At the r²SCAN level, HfTi2VSi4 (Pmm2) (at 2 GPa) shows an a of 3.560 angstrom, a unit-cell parameter b of 7.378 angstrom, a c-axis lattice parameter of 4.551 angstrom, a density of 6.077 g/cm3, a mean nearest-neighbor separation of 2.551 angstrom and a shortest Ti nearest-neighbour distance of 2.503 angstrom.
At the GGA-PBE level, NiAs-type SnCu (P63/mmc) (+0.75% uniaxial strain along [0001]) shows a theoretical E$_{g}$ of 0.0 eV.
According to GGA-PBE, TlInP$_{2}$ (thallium indium phosphide) (R3m, rhombohedral) ((11-20) biaxial strain, ε = +2%) has a mean atomic volume of 28 Å³/atom.
At the GGA-PBEsol level, FeCo$_{3}$S$_{8}$ (iron cobalt sulfide) (R-3, rhombohedral) shows an a of 7.606 angstrom, a c-axis lattice parameter of 9.320 angstrom, a density of 5.218 g/cm3 and a mean nearest-neighbor separation of 2.207 angstrom.